## amorphous indium zinc oxide with an atomic In:Zn ratio of 5:1, In atom (bonded to 6 O; 3.67 Å from the defect) at interstitial H (charge +1; as a hydroxyl; nearest metals Zn at 2.4 Å, In at 2.6 Å, Zn at 2.7 Å, In at 2.7 Å and In at 2.8 Å)
HSE06 on r²SCAN geometries results
remark: such values missed their lab check, which had only other elements; a learned potential made the glass; the sign means little, as η is near 1
¹¹⁵In NMR quadrupolar coupling parameter C_Q: 126 MHz

## amorphous indium zinc oxide with an atomic In:Zn ratio of 2:1, In atom (bonded to 6 O at 2.13 to 2.27 Å), defect-free, quenched sample 4
r²SCAN results
remark: such values missed their lab check, which had only other elements; a learned potential made the glass
¹¹⁵In NMR quadrupolar coupling parameter C_Q: 192 MHz
quadrupolar asymmetry parameter η$_{Q}$: 0.36